DFT results

Formula & Symmetry & Case & Theory & Remark & Result \\
\hline
Ti1 Zn3 Zr2 & P4/mmm & - & PET-MAD-S 1.6 (machine-learned potential) & - & energy of formation -0.30 eV per atom \\
Ni2 Se1 Te2 (100) & P-1 & 10.9-Å-thick slab & r²SCAN & - & calculated band gap 0.00 eV \\
Si6 V1 W2 (010) & Immm & 11.7-Å-thick slab & PET-OMat-S (machine-learned potential) & - & surface energy 2.25 J/m² \\
Ta2 Te3 & - & tellurium-site sulfur (site 2 of 3) in a sheet, 1 out of 18 & r²SCAN & - & density of states within about 0.4 eV of the Fermi level 0.444 states/eV per atom \\
PdNi2InSb & P3m1 & neutral In-on-Pd antisite, 30-atom cell, from the pure elements & optPBE-vdW & doubtful: it includes the strain energy of another functional's geometry & defect formation energy 0.87 eV \\
Cd2 Mg1 S1 Te2 (010) & Cm & 11.0-Å-thick slab & r2SCAN+D3(BJ)-ATM & - & surface energy 0.42 J/m² \\
1T-SiTe2 & P-3m1 & Ti substituting for Si, 1 in 9 & HSE & - & density of states within about 0.4 eV of the Fermi level 0.274 states/eV per atom \\
Ga1 Rh1 Ru1 Zr1 & F-43m & - & HSE12 & - & density of states within about 0.4 eV of the Fermi level 0.064 states/eV per atom \\
Ag1 Ce1 Si2 (001) & Cmcm & 6.2-Å-thick slab & PBEsol+SOC & - & work function 3.88 eV \\
Al1 Mg1 Ni1 Pt1 (110) & F-43m & 8.5-Å-thick slab & SevenNet-0 (machine-learned potential) & - & surface energy 1.16 J/m² \\
Nb2 Ta1 & Cmmm & neutral tantalum-on-niobium antisite (next to 8 Nb), periodic cell with 24 atoms & r²SCAN & - & mean outward shift of the defect site's first shell of neighbours 0.013 Å; largest shift of a host atom 0.027 Å \\
Al1 As3 Ga1 In1 (11-20) & P3m1 & 6.2-Å-thick slab & HSE & - & calculated band gap 1.00 eV \\
Hg1 Se4 Zn3 & Cm & - & SevenNet-0+D3(BJ) (machine-learned potential) & - & energy of formation -0.54 eV per atom \\
F6 Ru1 Tl1 & R-3m & - & HSE & - & volume 17.6 Å³ per atom \\
La1 Lu7 O28 Si8 & P1 & - & r²SCAN & - & static permittivity 9.9 \\
PdTl2BrCl5 & I4mm & - & GGA-PBEsol & - & transverse speed of sound in a polycrystal 1.274 km/s; elastic Debye temperature 144.0 K \\
In1 Sb1 Te4 (010) & C2/m & 6.5-Å-thick slab & HSE & - & calculated smallest direct gap 0.450 eV \\
La2 Lu1 O6 Y1 & R3 & - & OFR2 & - & calculated band gap 3.97 eV \\
CrPd8 & I4/mmm & (100) surface, 8.2 Å film & r²SCAN & not the ground state & work function 4.68 eV \\
TlSe-type InGaSe2 & - & - & r²SCAN & - & energy of formation -0.59 eV per atom \\
Cd1 In1 Li1 Se3 & P1 & - & MACE-MPA-0 (machine-learned potential) & - & bulk modulus 32 GPa \\
Cr2NbMoN4 & P3m1 & (11-20) surface, 4.2 Å film & HSE & doubtful: it includes the strain energy of another functional's geometry & surface energy 2.68 J/m² \\
Hf2 Ir1 Si2 & C2/m & silicon-site bismuth, 1 out of 12 & r2SCAN+SOC & - & density of states within about 0.4 eV of the Fermi level 0.340 states/eV per atom \\
Ag2 Ca1 Ge2 (100) & I4/mmm & 8.6-Å-thick slab & HSE & doubtful & work function 3.92 eV \\